Calculated properties

Q: What does HSE06-D3(BJ)//r²SCAN+rVV10 give for the reaction Ti* + 4 CH3OH(g) → Ti vacancy holding 4 H + Ti(OCH3)4(g) at a top Ti atom (originally bonded to 5 O) on clean anatase TiO2 (101) slab (A = 1.55 nm² per surface cell) (remark: r2SCAN+rVV10 missed its lab check on which materials etch)?
A: The overall reaction energy per atom removed is -0.25 eV.

Q: What does r²SCAN+rVV10 give for the reaction Zr* + 4 F* + HBr(g) → Zr vacancy + ZrF3Br(g) + HF(g) at a top Zr atom (originally bonded to 6 F) on β-phase ZrF4(-111) (A = 1.80 nm² per surface cell) (remark: this method missed its lab check on which materials etch)?
A: The overall reaction energy per atom removed is 2.92 eV.

Task: estimate the RPBE//r²SCAN+rVV10 result for the reaction Al* + 3 F* + 2 HCl(g) → Al vacancy + AlFCl2(g) + 2 HF(g) at a top Al atom (originally bonded to 3 F and 3 O) on α-Al2O3(0001) slab with a fluorinated surface holding 10.2 F per nm² (reconstructed surface, 1.37 nm² cell) (remark: r2SCAN+rVV10 missed its lab check on which materials etch; the starting site has a lower form; the surface has many rebuilt forms, and lower ones may exist).
Answer: overall reaction energy per atom removed 3.25 eV

Task: estimate the r²SCAN+rVV10 result for the reaction Ga* + 3 F* + 2 pyridine(g) → Ga vacancy + GaF3(py)2(g) (py = pyridine) at a top Ga atom (originally bonded to 5 F) on GaF3(01-12) at its fivefold site (2.01 nm² cell) (remark: not checked against measurements).
Answer: overall reaction energy per atom removed 1.96 eV

Task: estimate the ωB97M-V//r²SCAN+rVV10 result for the etch reaction CaF2(s) + 2 CH4(g) → Ca(CH3)2(g) + 2 HF(g) of bulk crystalline CaF2 in Fm-3m (remark: only r2SCAN+rVV10 has a lab check's verdict).
Answer: overall reaction energy per atom removed 10.00 eV

Task: estimate the ωB97M-V//r²SCAN+rVV10 result for the reaction Sn* + 4 F* + 3 H2(g) → Sn vacancy + SnH3F(g) + 3 HF(g) at a top Sn atom (originally bonded to 5 O and 1 F) on fluorinated rutile SnO2(110) slab with 9.3 surface F per nm² (A = 1.29 nm² per surface cell) (remark: r2SCAN+rVV10 missed its lab check on which materials etch; sensitive to the slab's thickness).
Answer: overall reaction energy per atom removed 6.71 eV

Task: estimate the rev-vdW-DF2//r²SCAN+rVV10 result for the etch reaction CuCl2(s) + N2H4(g) → CuCl2(N2H4)(g) of bulk crystalline CuCl2 in C2/m (remark: only r2SCAN+rVV10 has a lab check's verdict).
Answer: overall reaction energy per atom removed 0.30 eV

Task: estimate the ωB97M-V//r²SCAN+rVV10 result for the reaction Ga* + 3 F* + 3 Hhfac(g) → Ga vacancy + Ga(hfac)3(g) + 3 HF(g) at a top Ga atom (originally bonded to 3 F and 2 O) on fluorine-passivated β-Ga2O3(010) with 11.6 fluorine atoms per nm² (A = 1.37 nm² per surface cell) (remark: r2SCAN+rVV10 missed its lab check on which materials etch; the surface is metastable, as it has a lower form).
Answer: overall reaction energy per atom removed 3.31 eV

Task: estimate the RPBE//r²SCAN+rVV10 result for the reaction In* + 3 F* + 2 Si(CH3)3(OCH3)(g) → In vacancy + InF(OCH3)2(g) + 2 SiF(CH3)3(g) at a top In atom (originally bonded to 6 F) on (01-12) InF3 surface (A = 1.17 nm² per surface cell) (remark: r2SCAN+rVV10 missed its lab check on which materials etch).
Answer: overall reaction energy per atom removed 2.80 eV

Q: What does r²SCAN+rVV10 give for the reaction Zr* + 4 F* + H2(g) → Zr vacancy + ZrHF3(g) + HF(g) at a top Zr atom (originally bonded to already come out onto the surface, 6.4 Å from its site, and has 6 F) on fluorinated monoclinic ZrO2(-111), with 18.0 F per nm² (in a rebuilt form of the surface, 1.33 nm² cell) (remark: this method missed its lab check on which materials etch; the surface has many rebuilt forms, and lower ones may exist; the surface is metastable, as it has a lower form)?
A: The overall reaction energy per atom removed is 4.78 eV.

Q: What does rev-vdW-DF2//r²SCAN+rVV10 give for the reaction Hf* + 4 F* + Hhfac(g) → Hf vacancy + HfF3(hfac)(g) + HF(g) at a top Hf atom (originally bonded to 6 F) on glassy HfF4 (A = 1.39 nm² per surface cell) (remark: r2SCAN+rVV10 missed its lab check on which materials etch; one site of one small amorphous model)?
A: The overall reaction energy per atom removed is 2.21 eV.

Q: What does HSE06-D3(BJ)//r²SCAN+rVV10 give for the reaction Hf* + 4 F* + NH3(g) → Hf vacancy + HfF3(NH2)(g) + HF(g) at a top Hf atom (originally bonded to already come out onto the surface, 6.3 Å from its site, and has 6 F) on fluorinated m-HfO2(-111), F areal density 18.3 × 10¹⁴ cm⁻² (reconstructed surface, 1.31 nm² cell) (remark: r2SCAN+rVV10 missed its lab check on which materials etch; the surface has many rebuilt forms, and lower ones may exist; the surface is metastable, as it has a lower form)?
A: The overall reaction energy per atom removed is 3.75 eV.

Q: What does rev-vdW-DF2//r²SCAN+rVV10 give for the etch reaction ZnCl2(s) + H(Me2amd)(g) → ZnCl(Me2amd)(g) + HCl(g) (Me2amd = N,N'-dimethylacetamidinate) of bulk ZnCl2 in Pna21 (remark: only r2SCAN+rVV10 has a lab check's verdict)?
A: The overall reaction energy per atom removed is 1.81 eV.

Q: What does rev-vdW-DF2//r²SCAN+rVV10 give for the reaction Al* + 3 F* + 3 HBr(g) → Al vacancy + AlBr3(g) + 3 HF(g) at a top Al atom (originally bonded to 5 F) on α-AlF3(01-12) at its fivefold site (1.92 nm² cell) (remark: r2SCAN+rVV10 missed its lab check on which materials etch)?
A: The overall reaction energy per atom removed is 5.49 eV.

Task: estimate the rev-vdW-DF2//r²SCAN+rVV10 result for the etch reaction NiCl2(s) + NMe3(g) → NiCl2(NMe3)(g) of bulk NiCl2 in R-3m (remark: only r2SCAN+rVV10 has a lab check's verdict).
Answer: overall reaction energy per atom removed 0.85 eV

Q: What does rev-vdW-DF2//r²SCAN+rVV10 give for the etch reaction 1/2 La2O3(s) + 3 Hhfac(g) → La(hfac)3(g) + 1.5 H2O(g) of bulk crystalline La2O3 in P-3m1 (remark: only r2SCAN+rVV10 has a lab check's verdict)?
A: The overall reaction energy per atom removed is -0.78 eV.